Calculated properties

PBE+D2 gives MgZn5Te6 [Pmm2] (remark: doubtful: it includes the strain energy of another functional's geometry) a formation energy of -0.43 eV/atom. DFT (PBEsol) gives SrCdOsO4 [I4mm] a density of states within about 0.2 eV of the Fermi level of 0.378 states/eV per atom.